Computed values

According to GGA-PBEsol, orthorhombic manganese cobalt boride MnCoB2 (space group #31) has a density of states within about 0.2 eV of the Fermi energy of 0.517 states/eV per atom, a spin polarisation in the vicinity of the Fermi level of -46.04 % and a highest spin moment of any atom of 1.656 μB.